First-principles data

| Crystal | Space group | Case | Theory | Remark | Result |
|---|---|---|---|---|---|
| Nb2N | P-31m | dissolved Pd, rich limits set by the pure elements or spontaneous vacancies, ignoring other compounds | r²SCAN | this method missed its lab check | equilibrium activation energy of diffusion by Nb vacancies, from its most stable site (Nb-rich) 5.81 eV; equilibrium activation energy of diffusion by Nb vacancies, from its most stable site (N-rich) 4.24 eV |
| NbSi2 | P6222 | dissolved Co, rich limits set by the pure elements or spontaneous vacancies, ignoring other compounds | PBEsol on r2SCAN geometries | the same calculation in r2SCAN missed its lab check; this route is in doubt | equilibrium activation energy of diffusion by Nb vacancies, from its most stable site (Nb-rich) 9.72 eV; equilibrium activation energy of diffusion by Nb vacancies, from its most stable site (Si-rich) 6.32 eV |
| NbN | P-6m2 | Ga dissolved, chemical potentials bounded by the elemental phases or spontaneous vacancy formation, competing compounds not considered | r²SCAN | this method missed its lab check | equilibrium activation energy of diffusion by Nb vacancies, from its most stable site (Nb-rich) 5.78 eV; equilibrium activation energy of diffusion by N vacancies, from its most stable site (Nb-rich) 5.84 eV; equilibrium activation energy of diffusion by Nb vacancies, from its most stable site (N-rich) 3.12 eV; equilibrium activation energy of diffusion by N vacancies, from its most stable site (N-rich) 13.82 eV |
| Nb4N3 | I4/mmm | Ga dissolved, chemical potentials bounded by the elemental phases or spontaneous vacancy formation, competing compounds not considered | RPBE on r2SCAN geometries | the same calculation in r2SCAN missed its lab check | equilibrium activation energy of diffusion by Nb vacancies, from its most stable site (Nb-rich) 4.38 eV; equilibrium activation energy of diffusion by Nb vacancies, from its most stable site (N-rich) 3.01 eV |